Computed values

Q: What does transition-state theory on RPBE with r²SCAN+rVV10's prefactor give for a single Cu adatom at an A-type step on Cu(111) with 50% Ni in the edge row, at every other site (remark: the same calculation in r2SCAN+rVV10 missed its lab check on barriers; the added element's arrangement is assumed)?
A: The per-path rate constant for hopping along the foot of the step at 25 °C is 3.1e+06 s⁻¹, the per-path rate constant for hopping along the foot of the step at 100 °C is 5.3e+07 s⁻¹, the per-path rate constant for hopping along the foot of the step at 250 °C is 1.3e+09 s⁻¹ and the per-path rate constant for hopping along the foot of the step at 400 °C is 8.1e+09 s⁻¹.